magnesium cobalt phosphide MgCo$_{2}$P$_{2}$ [I4/mmm] by DFT-r2SCAN → modulus of rigidity 77.3 GPa, Young's modulus E 199 GPa, Poisson's ratio σ 0.29, ρ$_{calc}$ 5.34 g/cm^3, hydrostatic bulk modulus 154 GPa, universal anisotropy factor A$_{U}$ 0.19
yttrium scandium phosphide Y$_{4}$ScP$_{5}$ [I4/m] by DFT-r2SCAN → formation energy per atom -1.81 eV/atom